DFT results

rhombohedral Y2In2S in R-3m, under biaxial strain of +2% in the (0001) plane, other dimensions fixed by r2SCAN+D3(BJ) → density of states within about 0.2 eV of the Fermi level 0.592 states/eV per atom, energy relative to the unstrained cell 7.571 meV/atom, mean in-plane stress, positive in tension 2.216 GPa
rhombohedral Hf2TiN2 in R3m by HSE06 hybrid DFT (remark: doubtful: it includes the strain energy of another functional's geometry) → formation energy -1.35 eV per atom
monoclinic La2Y2PSbBi2 in P2/m, biaxially strained by -1.2% in the (100) plane by DFT-LDA → volume 29.1 Å³ per atom
rhombohedral Au2Ag3 in R-3m by DFT (PBEsol) → formation energy -0.04 eV per atom
cubic Rb2AgAlCl6 in Fm-3m by r2SCAN meta-GGA → static dielectric constant 8.8
tetragonal CuRh2Pt in I4/mmm by OFR2 (remark: doubtful: the average over energy may be far from the value at the Fermi level itself, and can even change the other way) → density of states within about 0.2 eV of the Fermi level 1.051 states/eV per atom
rhombohedral ZnIn4P4Se in R3m by DFT (PBEsol) → lowest optical phonon at the zone centre (negative if imaginary) 35.98 cm⁻¹
orthorhombic V6Mo3MnCr2 in Cmmm by r2SCAN+rVV10 → volume 13.1 Å³ per atom